DFT results

Calculations on AlMe3 adsorbed on the bare copper (110) surface (coverage 0.93 per nm², intact) with r2SCAN+rVV10 yield a total Bader charge summed over the adsorbate atoms, net of nuclear charge of 0.23 e and a Δφ upon adsorption of -0.52 eV.
With rev-vdW-DF2, we obtain for P* on Al/Ir-terminated IrAl(110) a q_Bader(ads) of -0.07 e, an adsorption-induced work function change at a coverage of one adsorbate per 1.02 nm² of -0.06 eV and an ω_max of the adsorbate (harmonic) of 365 cm^-1.
Calculations on MeOH adsorbed on bare wurtzite ZnO(10-10) (coverage 0.75 per nm², intact) with r2SCAN+rVV10 yield a total Bader charge summed over the adsorbate atoms, net of nuclear charge of 0.02 e and an adsorption-induced change in vacuum level, ΔE_vac of -0.32 eV.
With r2SCAN+rVV10, we obtain for atomic Cl adsorbed on amorphous SiO2 with 4.1 F per nm² (coverage 0.69 per nm²) (remark: one small patch, and a learned potential made the glass; the surface is metastable, as it has a lower form) a total Bader charge summed over the adsorbate atoms, net of nuclear charge of -0.07 e, an adsorption-induced change in vacuum level, ΔE_vac of 0.01 eV and an absolute value of the Hirshfeld magnetic moment on the adsorbate of 0.86 μB.
With r2SCAN+rVV10, we obtain for clean NiAl(110) with adsorbed CF (coverage 1.08 per nm², intact) (remark: at best metastable, as a reacted form is lower in r2SCAN+rVV10) a total Bader charge summed over the adsorbate atoms, net of nuclear charge of -1.39 e, a Δφ upon adsorption of 0.20 eV and an absolute value of the Hirshfeld magnetic moment on the adsorbate of 0.00 μB.
With rev-vdW-DF2, we obtain for CH₃NC_ads on iridium (111) a q_Bader(ads) of 0.06 e, an adsorption-induced work function change at a coverage of one adsorbate per 1.03 nm² of -1.41 eV and an ω_max of the adsorbate (harmonic) of 3010 cm^-1.
With r2SCAN+rVV10, we obtain for BCl₃ adsorbed on β-Si₃N₄(0001) carrying 6.0 F atoms and 6.0 NH groups per square nanometre (coverage 0.67 per nm², intact) a total Bader charge summed over the adsorbate atoms, net of nuclear charge of 0.03 e and an adsorption-induced change in vacuum level, ΔE_vac of -0.05 eV.
Calculations on GeH₄ on hydroxylated monoclinic ZrO₂(1̄11) with 4.5 bridging OH per nm² (coverage 0.75 per nm², intact) with r2SCAN+rVV10 yield a total Bader charge summed over the adsorbate atoms, net of nuclear charge of 0.02 e and an adsorption-induced change in vacuum level, ΔE_vac of -0.13 eV.
Calculations on acetone adsorbed on Co(0001), with a full layer of H in fcc hollows (coverage 1.19 per nm², intact) with r2SCAN+rVV10 (remark: at best metastable, as a reacted form is lower in r2SCAN+rVV10) yield a total Bader charge summed over the adsorbate atoms, net of nuclear charge of -0.02 e, a Δφ upon adsorption of -0.44 eV and an absolute value of the Hirshfeld magnetic moment on the adsorbate of 0.00 μB.
Calculations on SiH3(NiPr2) adsorbed on Ru(0001), with a full layer of H in fcc hollows (coverage 0.99 per nm², intact) with r2SCAN+rVV10 yield a total Bader charge summed over the adsorbate atoms, net of nuclear charge of 0.03 e and a Δφ upon adsorption of -0.02 eV.
With rev-vdW-DF2, we obtain for SiCl adsorbed on Si-terminated ZrSi2(021) (axes c < a < b) a q_Bader(ads) of -0.30 e, an adsorption-induced work function change at a coverage of one adsorbate per 0.92 nm² of 0.14 eV and an ω_max of the adsorbate (harmonic) of 501 cm^-1.
Calculations on CH₂CCH adsorbed on the Si-terminated TaSi₂(101̄2) surface with rev-vdW-DF2 (remark: the surface itself rearranges) yield a q_Bader(ads) of -1.98 e, an adsorption-induced work function change at a coverage of one adsorbate per 1.53 nm² of -0.27 eV and an ω_max of the adsorbate (harmonic) of 2948 cm^-1.